Cu substituting for Al at the coincidence interface of IrAl(110) with O-terminated α-quartz SiO2(0001), one solute atom per 1.27 nm², matched at 10:6 surface cells, rotated by 0°, SiO2 strained by 1.4% and -0.6%; r²SCAN (remark: not checked against measurements; an idealized interface, with no sites tried inside the SiO2; the partner has distorted; the host has moments that may be an artifact; the conductor would break within itself first; the fracture surfaces are metastable; the bare oxygen-rich face may have a lower form); free-surface segregation energy from a substitutional site in bulk IrAl (negative if bound) (solute on the IrAl fracture surface) -0.20 eV